Simulation summary

Crystal, Symmetry, Case, Method, Result, lab value
PtSn2, Pa-3, no spin, r²SCAN+rVV10, density 10.35 g/cm³; cohesive energy 4.71 eV/atom; states at Fermi level 0.438 per eV per atom, -
MoCu3, P-1, -, r2SCAN, density 9.42 g/cm³; energy above competing phases 36 meV/atom; cohesive energy 4.29 eV/atom; states at Fermi level 0.36 per eV per atom, -
orthorhombic BaNb2Co2As4, Amm2, -, r2SCAN, density 6.60 g/cm³; energy above competing phases 113 meV/atom; cohesive energy 4.57 eV/atom; states at Fermi level 0.52 per eV per atom, -
cubic Nb3MoMn8Sn4, Pm-3m, -, r2SCAN, density 8.12 g/cm³; energy above competing phases 44 meV/atom; cohesive energy 4.05 eV/atom; states at Fermi level 0.36 per eV per atom, -
alpha-beryllium dichloride, Ibam, -, optB86b-vdW, density 2.03 g/cm³, "density = 1.899 g/cm³ (α' (metastable, orthorhombic body-centred, SiS2 type))"
rhombohedral Hf4GaSb3, R3, -, r2SCAN, density 11.12 g/cm³; energy above competing phases 91 meV/atom; cohesive energy 5.02 eV/atom; states at Fermi level 0.52 per eV per atom, -
orthorhombic CaMnTiN3, Pnma, -, r2SCAN, density 4.43 g/cm³; energy above competing phases -9 meV/atom; cohesive energy 5.36 eV/atom, -
cubic ScPt2Ga, Fm-3m, -, r2SCAN, density 13.02 g/cm³; cohesive energy 5.57 eV/atom; states at Fermi level 0.412 per eV per atom, -
triclinic CuV3O8, P-1, -, r2SCAN, density 3.79 g/cm³; energy above competing phases 27 meV/atom; cohesive energy 5.61 eV/atom, -
tetragonal caesium perchlorate (CsClO4), P4/n, -, r2SCAN, density 3.53 g/cm³; cohesive energy 2.96 eV/atom, "CsClO4 (H0_2, Pnma): density = 3.327 g/cm³"
triclinic Ag4NiTe4, P-1, -, r²SCAN+rVV10, density 8.17 g/cm³; energy above competing phases 59 meV/atom; cohesive energy 3.14 eV/atom; states at Fermi level 0.22 per eV per atom, -
orthorhombic YZr4O3N3I4, Pmm2, -, r²SCAN+rVV10, density 5.38 g/cm³; cohesive energy 6.06 eV/atom, -
dhcp lanthanum metal, P63/mmc, -, r2SCAN, density 6.19 g/cm³; cohesive energy 3.93 eV/atom; states at Fermi level 1.625 per eV per atom, "density = 6.2 g/cm³ (293 K), cohesive energy = 431 kJ/mol (atomisation enthalpy)"
monoclinic SrMg2O3, C2/m, -, r2SCAN, density 4.02 g/cm³; energy above competing phases 294 meV/atom; cohesive energy 4.97 eV/atom, -
trigonal Mg2SiO3(OH)2, P31m, -, r²SCAN+rVV10, density 2.71 g/cm³; energy above competing phases 12 meV/atom; cohesive energy 5.25 eV/atom, -
rhombohedral Ba4Mo2TcO12, R-3m, -, r²SCAN+U, density 5.83 g/cm³; energy above competing phases 94 meV/atom, -
tetragonal CaAgCuCl4, P42/mnm, -, r2SCAN, density 3.51 g/cm³; energy above competing phases 37 meV/atom; cohesive energy 3.50 eV/atom, -
triclinic Mg2Sc2O5, P-1, -, r2SCAN, density 3.72 g/cm³; energy above competing phases 64 meV/atom; cohesive energy 6.25 eV/atom, -
tetragonal Zr2Cr3Si5, P4/mnc, -, r2SCAN, density 5.47 g/cm³; energy above competing phases 94 meV/atom; cohesive energy 4.96 eV/atom; states at Fermi level 0.44 per eV per atom, -
orthorhombic Al2MoO6, Pbcn, -, r2SCAN, density 4.69 g/cm³; energy above competing phases 77 meV/atom; cohesive energy 6.02 eV/atom, -
CuCoCr2Te6, P-4m2, -, r²SCAN+rVV10, density 6.74 g/cm³; energy above competing phases 29 meV/atom; cohesive energy 3.47 eV/atom; states at Fermi level 0.36 per eV per atom, -
orthorhombic Cs3MgInSn3, P212121, -, r2SCAN, density 3.98 g/cm³; energy above competing phases 43 meV/atom; cohesive energy 2.30 eV/atom, -
Ba2HfNbTe6, P-1, -, r2SCAN, density 6.23 g/cm³; energy above competing phases 39 meV/atom; cohesive energy 4.32 eV/atom, -
Sr3SnOSe4, Pa-3, -, r2SCAN, density 4.88 g/cm³; energy above competing phases 29 meV/atom; cohesive energy 4.34 eV/atom, -